DFT results

B₂Al₄N₃As₃ [P3m1] was studied in LDA, where its density of states within about 0.4 eV of the Fermi level equals 0.192 states/eV per atom.
AgC2S2O6F6 [P-1] was studied in HSE06+D3(BJ), where its density of states within about 0.4 eV of the Fermi level equals 0.096 states/eV per atom.
Ti₂CoAl₃ [P4/mmm] was studied in LDA, where its density of states within about 0.4 eV of the Fermi level equals 0.778 states/eV per atom.
CrHfAs₂ [P3̄m1] (-2% biaxial strain in the (0001) plane) was studied in r²SCAN, where its density of states within about 0.4 eV of the Fermi level equals 0.385 states/eV per atom, its highest zone-centre vibration of the computed cell equals 253.8 cm⁻¹, its largest spin moment on one atom equals 3.127 μB, its energy relative to the unstrained cell equals 8.399 meV/atom and its mean in-plane stress, positive in tension equals -3.725 GPa.
CuAg₂O [C2/m] was studied in r²SCAN, where its density of states within about 0.4 eV of the Fermi level equals 0.275 states/eV per atom, its highest zone-centre vibration of the computed cell equals 433.6 cm⁻¹ and its energy of mixing from Ag3O and Cu3O in the P-31m structure equals 11.87 meV/atom.
Within PBEsol, MoCo₆Ga [P4/mmm] is found to have a density of states within about 0.4 eV of the Fermi level of 1.278 states/eV per atom, a shear modulus (Hill average) of 139.0 GPa, a Young's modulus (Hill average) of 354.7 GPa, an elastic constant C11 of 482.8 GPa, an elastic constant C12 of 98.73 GPa and an elastic constant C13 of 204.8 GPa.
vanadium disulfide [P4₂/mnm] was studied in BEEF-vdW, where its density of states within about 0.4 eV of the Fermi level equals 0.867 states/eV per atom.
Within PBEsol, ScTi [Pmma] is found to have a density of states within about 0.4 eV of the Fermi level of 1.427 states/eV per atom, a shear modulus (Hill average) of 38.35 GPa, a Young's modulus (Hill average) of 98.92 GPa, a highest zone-centre vibration of the computed cell of 259.5 cm⁻¹, an energy of mixing from Ti and Sc in the P63/mmc structure of 79.42 meV/atom and a Poisson's ratio (Hill average) of 0.290.
Sn4Te4SSe3 [Cm] was studied in LDA, where its density of states within about 0.4 eV of the Fermi level equals 0.467 states/eV per atom and its energy of mixing from Sn4S5Se3 and Sn4Te5Se3 in the P3m1 structure equals 15.25 meV/atom.
Within r2SCAN+rVV10, MgMnSi [P4/nmm] is found to have a density of states within about 0.4 eV of the Fermi level of 0.491 states/eV per atom, a spin polarisation near the Fermi level of -21.56 % and a largest spin moment on one atom of 2.527 μB.
TiMo₃Se₂Te₆ [P3m1] (+1% uniaxial strain along [1-100]) was studied in HSE06, where its density of states within about 0.4 eV of the Fermi level equals 0.123 states/eV per atom.
Within AM05+SOC, WRh₃ [P6₃/mmc] is found to have a density of states within about 0.4 eV of the Fermi level of 0.719 states/eV per atom.
Within PBEsol+SOC, TaVPd₁₀ [C2/m] is found to have a density of states within about 0.4 eV of the Fermi level of 0.807 states/eV per atom, a largest spin moment on one atom of 1.082 μB and a largest orbital moment on one atom, in size of 0.014 μB.
Mo₃PtSe₈ [R3̄] was studied in r²SCAN, where its density of states within about 0.4 eV of the Fermi level equals 0.272 states/eV per atom, its spin polarisation near the Fermi level equals -53.63 % and its largest spin moment on one atom equals 1.587 μB.
Within r2SCAN-L, CaAu₅ [F4̄3m] is found to have a density of states within about 0.4 eV of the Fermi level of 0.346 states/eV per atom.
W₃Mo [R3̄m] was studied in LDA, where its density of states within about 0.4 eV of the Fermi level equals 0.546 states/eV per atom.
ScFeCo₂C [P4/mmm] was studied in r²SCAN, where its density of states within about 0.4 eV of the Fermi level equals 0.524 states/eV per atom, its spin polarisation near the Fermi level equals 11.43 % and its largest spin moment on one atom equals 1.064 μB.
Within r2SCAN+rVV10, TaMo₃Se₇Te [P3m1] (at 4.5 GPa) is found to have a density of states within about 0.4 eV of the Fermi level of 0.215 states/eV per atom.
Within AM05, TaV₂Pd₉ [P3̄m1] is found to have a density of states within about 0.4 eV of the Fermi level of 0.794 states/eV per atom, a spin polarisation near the Fermi level of 82.47 % and a largest spin moment on one atom of 1.726 μB.
Y₆Mg₂AlIn₃ [I4mm] (on the lattice of Y6Zn2AlIn3) was studied in r²SCAN, where its density of states within about 0.4 eV of the Fermi level equals 0.568 states/eV per atom.
Within PBEsol, Ti3C2P [P63/mmc] is found to have a density of states within about 0.4 eV of the Fermi level of 0.392 states/eV per atom, a shear modulus (Hill average) of 130.5 GPa, a Young's modulus (Hill average) of 326.5 GPa, an elastic constant C11 of 339.1 GPa, an elastic constant C12 of 149.3 GPa and an elastic constant C13 of 152.2 GPa.
Within HSEsol, Ta₃AgAu₂ [C2/m] is found to have a density of states within about 0.4 eV of the Fermi level of 0.562 states/eV per atom, a shear modulus (Hill average) of 81.59 GPa, a Young's modulus (Hill average) of 216.9 GPa, a highest zone-centre vibration of the computed cell of 174.2 cm⁻¹, a Poisson's ratio (Hill average) of 0.329 and a longitudinal speed of sound in a polycrystal of 4.324 km/s.
SrCaY₂Au₄Zn₄ [C2/m] (+1.2% biaxial strain in the (001) plane) was studied in PBEsol (remark: doubtful: the average over energy may be far from the value at the Fermi level itself, and can even change the other way), where its density of states within about 0.4 eV of the Fermi level equals 0.624 states/eV per atom.
hexagonal close-packed titanium was studied in r2SCAN-L, where its density of states within about 0.4 eV of the Fermi level equals 1.266 states/eV per atom.